DFT results

La1 Ni1 P2 Pd1 (I-4m2)
functional: MACE-MPA-0 (machine-learned potential)
polycrystalline shear modulus in the Voigt-Reuss-Hill approximation: 50.91 GPa
VRH Young's modulus: 135.2 GPa
C11: 198.8 GPa
C12: 79.12 GPa
C13: 108.6 GPa
C33: 186.8 GPa